Computed values

Q: What does DFT (PBEsol) give for Y on the La site in B₆La [Pm3̄m] (on 1 of 8 sublattice sites)?
A: The density of states within about 0.4 eV of the Fermi level is 0.130 states/eV per atom.

Task: estimate the rVV10 result for S₃SeTaW [P3m1].
Answer: density of states within about 0.4 eV of the Fermi level 0.353 states/eV per atom

Q: What does DFT (PBE) give for O on the N site in rock-salt NZr [Fm3̄m] (on 1 of 16 sublattice sites)?
A: The density of states within about 0.4 eV of the Fermi level is 0.305 states/eV per atom.

Task: estimate the DFT (PBEsol) result for NiAs-type AsTi [P6₃/mmc] (ε_biaxial = -0.8%, strain plane (0001)).
Answer: density of states within about 0.4 eV of the Fermi level 0.771 states/eV per atom

Task: estimate the SCAN result for Cl substituting for Se (next to 3 Nb) in MoNbSe4 [P-6m2] (25% Cl) (remark: doubtful: the average over energy may be far from the value at the Fermi level itself, and can even change the other way).
Answer: density of states within about 0.4 eV of the Fermi level 0.017 states/eV per atom

Q: What does revTPSS give for neutral Sn on the Ti site in Se₄SnTi [P3̄m1] (24 atoms/cell)?
A: The density of states within about 0.4 eV of the Fermi level is 0.241 states/eV per atom.

Q: What does r2SCAN+D3(BJ) give for W on the Mo site in AlBMo MAB phase [Cmcm] (dopant: W, 25%)?
A: The density of states within about 0.4 eV of the Fermi level is 0.198 states/eV per atom.

Q: What does r2SCAN meta-GGA give for a neutral Zr vacancy (next to 6 N) in Zr2CN [P4/mmm] (48-atom cell)?
A: The density of states within about 0.4 eV of the Fermi level is 0.202 states/eV per atom.

Q: What does DFT (PBE) give for the neutral N self-interstitial in GeMgNSb [P3m1] (36 atoms/cell)?
A: The density of states within about 0.4 eV of the Fermi level is 0.095 states/eV per atom.

Task: estimate the DFT (PBEsol) result for Ta on the Ti site in Ge₄NbTi [F222] (dopant: Ta, 25%).
Answer: density of states within about 0.4 eV of the Fermi level 0.372 states/eV per atom

Task: estimate the DFT (PBEsol) result for Na on the Sc site in Ge₂MgSc [Amm2] (dopant: Na, 25%).
Answer: density of states within about 0.4 eV of the Fermi level 0.416 states/eV per atom

Task: estimate the r2SCAN meta-GGA result for Mg on a lattice site in hexagonal close-packed Ti (dopant: Mg, 4.17%).
Answer: density of states within about 0.4 eV of the Fermi level 1.060 states/eV per atom